First-principles data

At the r2SCAN level, Mg2GaAl9 in P4/mmm shows an electronic DOS at the Fermi energy of 0.36 per eV per atom.
At the r2SCAN level, Au2ZnSn in Pmmn, #59 shows an electronic DOS at the Fermi energy of 0.32 per eV per atom.
At the r2SCAN level, BaPd2As2 in P4/nmm, #129 shows an electronic DOS at the Fermi energy of 0.56 per eV per atom.
At the r2SCAN level, Fe2MnAl in F-43m, #216 shows an electronic DOS at the Fermi energy of 0.32 per eV per atom.